Computed values

compound	space group	theory	colour CIELAB (L*)	colour CIELAB (a*)	colour CIELAB (b*)	colour CIELAB (C*)
CaIr2Ge2	P4/nmm	r2SCAN meta-GGA	78	4	4	6